r²SCAN run on an NbOI2-type monolayer of TiOI2, in a form with the cell's two metals shifted opposite ways, on its own relaxed lattice (remark: not checked against measurements) finished: energy difference ΔE (this structure minus the polar one) = 4.44 meV per 8-atom cell
r²SCAN run on monolayer of NbOI₂-type TaOBrI (Br and I on alternate bridges, with the metals paired across Br), without the polar distortion, at its own equilibrium lattice (remark: not checked against measurements; it has no polar well) finished: energy difference ΔE (this structure minus the polar one) = 0.0 meV per 8-atom cell